First-principles data

We ran PBE0-D3(BJ)//ωB97X-D3(BJ) on IrCl₃ + SiH₂Cl₂ → Ir(SiH₂Cl)Cl₄ (gas phase, oxidative addition) (remark: the same calculation in ωB97M-V missed its lab check on transition metals' reaction enthalpies; a species has a lower, rearranged form; strong spin-orbit coupling is left out; an atom bridges the metal and another atom in the product) and found that its ΔH_rxn at 298 K is -32.9 kJ/mol.

When the gas-phase proton-transfer reaction SiBrI₃ + HI → SiI₄ + HBr is calculated with PBE0-D3(BJ)//ωB97X-D3(BJ), the ΔH_rxn at 298 K is 6.1 kJ/mol.

We ran PBE0-D3(BJ)//ωB97X-D3(BJ) on the metathesis reaction AlH₂Cl + BH₃ → AlH₃ + BH₂Cl in the gas phase (remark: not checked against measurements) and found that its ΔH_rxn at 298 K is 60.2 kJ/mol.

We ran r²SCAN-D4//ωB97X-D3(BJ) on the metathesis reaction ScH₂Br + AlH₃ → ScH₃ + AlH₂Br in the gas phase (remark: not checked against measurements) and found that its ΔH_rxn at 298 K is 72.9 kJ/mol.

When the gas-phase proton-transfer reaction Al(C₂H₅)(OH)₂ + H₂O → Al(OH)₃ + C₂H₆ is calculated with CCSD(T)//ωB97X-D3(BJ), the ΔH_rxn at 298 K is -142.6 kJ/mol.

We ran r²SCAN-D4//ωB97X-D3(BJ) on the gas-phase ligand exchange Ir(EtCp)(CO)2 + AlH3 → IrH(CO)2 + AlH2(EtCp) (remark: not checked against measurements) and found that its ΔH_rxn at 298 K is 101.6 kJ/mol.

We ran r²SCAN-D4//ωB97X-D3(BJ) on the protolysis of Al(CH₃CH(CH₃)O)(CH₃)₂ by CH₃OH in the gas phase, giving Al(CH₃CH(CH₃)O)(CH₃O)(CH₃) and CH₄ and found that its ΔH_rxn at 298 K is -141.4 kJ/mol.

We ran r²SCAN-D4//ωB97X-D3(BJ) on the gas-phase ligand exchange CoCp2 + Al(CH3)3 → Co(CH3)Cp + Al(CH3)2Cp (remark: not checked against measurements) and found that its ΔH_rxn at 298 K is 141.5 kJ/mol.

When the gas-phase ligand exchange Ni(tmeda)Cl2 + Al(C2H5)3 → Ni(tmeda)(C2H5)Cl + Al(C2H5)2Cl (tmeda: tetramethylethylenediamine) is calculated with ωB97M-V//ωB97X-D3(BJ) (remark: not checked against measurements; a ground state's spin is unsure), the ΔH_rxn at 298 K is 22.1 kJ/mol, the reaction free energy ΔG at 100 °C and 1 bar is 20.6 kJ/mol, the reaction free energy ΔG at 200 °C and 1 bar is 20.0 kJ/mol, the reaction free energy ΔG at 300 °C and 1 bar is 19.3 kJ/mol and the reaction free energy ΔG at 400 °C and 1 bar is 18.7 kJ/mol.

We ran ωB97M-V//ωB97X-D3(BJ) on the gas-phase proton-transfer reaction RhF₆ + CH₃SH → Rh(CH₃S)F₅ + HF (remark: this method missed its lab check on transition metals' reaction enthalpies; spin-contaminated; a ground state's spin is unsure; a species has a lower, rearranged form) and found that its ΔH_rxn at 298 K is -242.1 kJ/mol, its reaction free energy ΔG at 100 °C and 1 bar is -242.3 kJ/mol, its reaction free energy ΔG at 200 °C and 1 bar is -242.2 kJ/mol, its reaction free energy ΔG at 300 °C and 1 bar is -242.2 kJ/mol and its reaction free energy ΔG at 400 °C and 1 bar is -242.3 kJ/mol.

When the gas-phase proton-transfer reaction Ta(CH₃O)₅ + HCOOH → Ta(CH₃O)₄(HCOO) + CH₃OH is calculated with PW6B95-D3(BJ)//ωB97X-D3(BJ) (remark: the same calculation in ωB97M-V missed its lab check on transition metals' reaction enthalpies), the ΔH_rxn at 298 K is -48.1 kJ/mol.

When the gas-phase proton-transfer reaction In(CH₃O)₂F + CH₃OH → In(CH₃O)₃ + HF is calculated with CCSD(T)//ωB97X-D3(BJ), the ΔH_rxn at 298 K is 28.8 kJ/mol.

We ran RPBE//PBE0-D3(BJ) on the gas-phase reaction CH3CH2N(CH3)CH3 → N(CH3)2 + C2H5 and found that its enthalpy of reaction at 298 K is 264.0 kJ/mol.

We ran PW6B95-D3(BJ)//ωB97X-D3(BJ) on the gas-phase ligand exchange W((CH3)3CN)2(N(CH3)2)2 + Si2H6 → WH((CH3)3CN)2(N(CH3)2) + CH3N(CH3)SiH2SiH3 (remark: not checked against measurements) and found that its ΔH_rxn at 298 K is 24.9 kJ/mol.

When the gas-phase proton-transfer reaction Ta(CH₃)₃Cl₂ + N₂H₄ → Ta(NH₂NH)(CH₃)₂Cl₂ + CH₄ is calculated with r²SCAN-D4//ωB97X-D3(BJ) (remark: the same calculation in ωB97M-V missed its lab check on transition metals' reaction enthalpies), the ΔH_rxn at 298 K is -159.7 kJ/mol.

We ran PW6B95-D3(BJ)//ωB97X-D3(BJ) on the ligand-exchange reaction SiH(CH₃)₂(N(CH₃)₂) + BH₃ → SiH₂(CH₃)(N(CH₃)₂) + BH₂CH₃ in the gas phase (remark: not checked against measurements) and found that its ΔH_rxn at 298 K is -11.7 kJ/mol.